Computed values

hexagonal Hf<sub>4</sub>GaAlC<sub>2</sub> (P-6m2) | PBEsol | bulk modulus: 147 GPa
3C-SiC (F-43m), N<sub>i</sub> | the study of a defect (r2SCAN, against HSE06's band edges) | defect formation energy (DFE) with E<sub>F</sub> at the center of the band gap, under defect-favoring growth conditions: 5.86 eV | midgap interstitial formation energy E<sub>form</sub> relative to the elemental phase: 4.06 eV
monoclinic LaCuTeS (P2<sub>1</sub>/c), neutral V<sub>Cu</sub>, Cu-rich | r²SCAN | E<sub>f</sub>: 0.31 eV
(111)-oriented tetragonal Ag<sub>2</sub>BeSnSe<sub>4</sub> surface (I-42m) | r2SCAN+rVV10 (remark: may be polar) | surface energy: 0.51 J/m2